Computed values

Within PBEsol ΔSCF on r²SCAN geometries, a Zr atom (bonded to 5 O at 2.08 to 2.72 Å and 3 Ti at 2.96 to 3.48 Å; 2.7 Å into the orthorhombic Hf0.5Zr0.5O2 from the electrode's outer plane that the polarization points towards) in a stack of o-phase Hf0.5Zr0.5O2 MIM stack with TiN(111) as both electrodes (remark: atoms' shifts narrowly missed their lab check; one small model of the interface; the stack's own moments are left out; a final state screened by an electron from the metal, up to 1 eV under the poorly screened one; the oxide's binding energies are probably too high) is found to have a Zr 3d BE shift vs. ZrF4(g) (solid from E_F, gas from E_vac) of -9.95 eV.

Hf on Si's site next to a vacancy of O in α-quartz SiO2 (P3221) (net spin 0 μB at charge +2 and 1 μB at charge +1, in a metastable form at charge +2) was studied in r²SCAN (remark: a lower electronic state was found; one charge is never the lowest (negative U); such energies were too low in their lab check), where its E_em^vert (e⁻ capture, initial q = +2) equals 2.48 eV and its E_opt (vertical), hole photoionization to the valence band from charge +2 equals 4.13 eV.